TM run on Ti2Te (space group I4/mmm) finished: formation energy = -0.53 eV/atom